Simulation summary

Ta₂W₂GeSi₇ [Imm2, #44], 1/1 superlattice by r2SCAN => volume 14 Å³/atom